DFT results

## rhombohedral BaCu$_{2}$Ga (R$\bar{3}$m, No. 166), DFT-r2SCAN optimised crystal structure
PBEsol + Boltzmann transport with a constant mean free path results
remark: the same calculation in r2SCAN missed its lab check; so anisotropic that a polycrystal's value can lie far from the mean
ordinary weak-field Hall coefficient at 295 K (negative if electron-like) (field along a): 0.780 ×10⁻¹⁰ m³/C
ordinary weak-field Hall coefficient at 295 K (negative if electron-like) (field along c): 3.92 ×10⁻¹⁰ m³/C
ordinary weak-field Hall coefficient at 295 K (negative if electron-like) (averaged over directions): 1.83 ×10⁻¹⁰ m³/C